Computed values

rutile cell of 8 TiO₂ formula units with 2 Ti replaced with Al and 1 O atom removed, most stable configuration found, (110)-oriented film, -1% in-plane biaxial strain, Cm symmetry by PBEsol (remark: not checked against measurements) → calculated band gap 2.17 eV
hexagonal GaN, germanium-vacancy pair (GeGa–VGa), charge +1, spin 3/2, about C1 symmetry, nucleus: Ga with 4 N at 1.93 to 1.94 Å, 3.89 Å from the atom with the most spin, mean of 3 alike by r2SCAN on HSE06 geometries (remark: the ground state is unsure; the isotropic part lacks core polarization; in a test radical the isotropic part was over 25% off the all-electron value) → isotropic ⁶⁹Ga hyperfine coupling a -35.3 MHz, axial ⁶⁹Ga hyperfine coupling b (A∥ = a + 2b) -0.31 MHz
non-crystalline SiO₂ on the (-201) plane of beta-phase Ga₂O₃, O atom (bonded to 2 Si at 1.61 to 1.63 Å with an angle of 170°; 1.4 Å into the amorphous SiO2 from the interface) in a stack by PBEsol ΔSCF on HSE06 geometries (remark: atoms' shifts narrowly missed their lab check; one small model of the interface; includes this model's interface dipole) → core-level O 1s binding-energy shift (relative to the mean line inside the β-Ga2O3) 1.38 eV, initial-state part of the O 1s shift (relative to the mean line inside the β-Ga2O3) 0.12 eV, final-state (screening) part of the O 1s shift (relative to the mean line inside the β-Ga2O3) 1.26 eV
amorphous SiO₂ surface with an OH density of 4.1 nm⁻², reaction O-H* + WF6 → O-WF5* + HF at a full inhibitor layer of acetic acid (bound by AcOH + OH* → C2H3O2* + H2O; 3.4 per nm²), less one molecule per cell,, lateral cell area: 1.45 nm² by r2SCAN+rVV10 (remark: one patch of a glass that a learned potential made; the slab has a lower form) → Bader charge of the reacting O atom at the transition state -1.41 e, Bader charge of the reacting H atom at the transition state 0.71 e, Bader charge of the reacting W atom at the transition state 3.45 e, Bader charge of the reacting F atom at the transition state -0.69 e